Simulation summary

We ran PBE0-D3(BJ)//ωB97X-D3(BJ) on the gas-phase dissociative ionization e⁻ + Al(acac)3 → Al(acac)2⁺ + acac + 2 e⁻ (acac: acetylacetonato) (remark: not checked against measurements) and found that its thermochemical threshold at 0 K is 8.91 eV.
When the gas-phase ion-pair formation e⁻ + APTES → Si(OEt)3⁻ + NH2CH2CH2CH2⁺ (rearranged) + e⁻ (parent molecule: (3-aminopropyl)triethoxysilane) is calculated with r²SCAN-D4//ωB97X-D3(BJ) (remark: not checked against measurements), the thermochemical threshold at 0 K is 8.38 eV.
We ran r²SCAN-D4//ωB97X-D3(BJ) on the gas-phase dissociative ionization e⁻ + GaCl(NMe3) → GaCl + NMe3⁺ + 2 e⁻ (remark: not checked against measurements) and found that its thermochemical threshold at 0 K is 8.07 eV.
We ran ωB97M-V//ωB97X-D3(BJ) on the gas-phase dissociative electron attachment e⁻ + SiMe2(nBu) → SiMe(nBu) + CH3⁻ (remark: not checked against measurements) and found that its thermochemical threshold at 0 K is 2.54 eV.
When the gas-phase ion-pair formation e⁻ + BH2(NEt2) → BH2⁻ + NEt2⁺ (rearranged) + e⁻ is calculated with r²SCAN-D4//ωB97X-D3(BJ) (remark: not checked against measurements; a ground state's spin is unsure), the thermochemical threshold at 0 K is 10.02 eV.
When the gas-phase dissociative ionization e⁻ + Ti(NMe2)(OH) → Ti(NMe2) + OH⁺ + 2 e⁻ is calculated with PBE0-D3(BJ)//ωB97X-D3(BJ) (remark: not checked against measurements; a ground state's spin is unsure), the thermochemical threshold at 0 K is 18.05 eV.
We ran PBE0-D3(BJ)//ωB97X-D3(BJ) on the gas-phase dissociative ionization e⁻ + SiMe2(nPr) → SiMe2 + nPr⁺ (rearranged) + 2 e⁻ (remark: not checked against measurements) and found that its thermochemical threshold at 0 K is 9.84 eV.
When the electron-induced dipolar dissociation of gaseous Mo(O)H2 into H⁻ and Mo(O)H⁺ is calculated with r²SCAN-D4//ωB97X-D3(BJ) (remark: not checked against measurements), the thermochemical threshold at 0 K is 10.24 eV.
When the gas-phase dissociative electron attachment e⁻ + ScO(OH) → Sc(OH)⁻ + O is calculated with ωB97M-V//ωB97X-D3(BJ) (remark: not checked against measurements), the thermochemical threshold at 0 K is 6.06 eV.
When the gas-phase dissociative ionization e⁻ + Al(AsH3) → Al + AsH3⁺ + 2 e⁻ is calculated with B2GP-PLYP-D3(BJ)//ωB97X-D3(BJ) (remark: not checked against measurements), the thermochemical threshold at 0 K is 9.89 eV.
When the gas-phase dissociative ionization e⁻ + GaMe3(C2H4) → GaMe2(C2H4) + CH3⁺ + 2 e⁻ is calculated with ωB97M-V//ωB97X-D3(BJ) (remark: not checked against measurements), the thermochemical threshold at 0 K is 12.50 eV.
When dissociative electron attachment to gas-phase PtF3 yielding F⁻ and PtF2 is calculated with r²SCAN-D4//ωB97X-D3(BJ) (remark: not checked against measurements), the thermochemical threshold at 0 K is -0.85 eV.
When the Rh(CO)2⁻ + SiH3⁺ ion-pair channel of gas-phase Rh(SiH3)(CO)2 under electron impact is calculated with ωB97M-V//ωB97X-D3(BJ) (remark: not checked against measurements), the thermochemical threshold at 0 K is 9.07 eV.
We ran ωB97M-V//ωB97X-D3(BJ) on dissociative electron attachment to gas-phase GaCl(AsH3) yielding Cl⁻ and Ga(AsH3) (remark: not checked against measurements) and found that its thermochemical threshold at 0 K is 1.18 eV.
When the gas-phase EI fragmentation SiCl(OH)2 + e⁻ → [Si(OH)2]⁺ + Cl + 2e⁻ is calculated with PBE0-D3(BJ)//ωB97X-D3(BJ) (remark: not checked against measurements), the thermochemical threshold at 0 K is 11.83 eV.
We ran PBE0-D3(BJ)//ωB97X-D3(BJ) on the gas-phase dissociative electron attachment e⁻ + HfOBr2 → HfOBr + Br⁻ (remark: not checked against measurements) and found that its thermochemical threshold at 0 K is 1.01 eV.